First-principles data

compound	space group	case	functional	result
(010) TiGeSi surface	Imm2, no. 44	d_slab = 5.2 Å	DFT (LDA)	vacuum work function 4.47 eV
Al2CuIr	Pmmm, no. 47	at a (100) biaxial strain of -3%	DFT (r2SCAN)	density of states within about 0.4 eV of the Fermi energy 0.279 states/eV per atom
NiAs-type NiTe	-	-	DFT (r2SCAN)	density of states within about 0.4 eV of the Fermi energy 0.627 states/eV per atom
SnZrSe3Te	P3m1, no. 156	In(Sn), site fraction 1/4	PBE+D3(BJ)	density of states within about 0.4 eV of the Fermi energy 0.280 states/eV per atom